Crystal, Space group, Method, NN Cs–Br separation [Å], NN Cs–Au separation [Å], NN Cs–I separation [Å]
Cs6Au2IBr3, C2/m, r²SCAN+rVV10, 3.55, 3.60, 3.74